Calculated properties

Compound & Space group & System & Method & Remark & Result \\
\hline
alpha-RuI$_3$ & R$\bar{3}$ & sheet, thickness of 3 layers & r2SCAN+rVV10 & - & work function 5.5 eV \\
hexagonal WSTe & P$\bar{6}$m2 & phosphorus substitutional on tellurium (PTe), 1 out of 8 & LDA & doubtful: it includes the strain energy of another functional's geometry & substitution energy -0.1 eV \\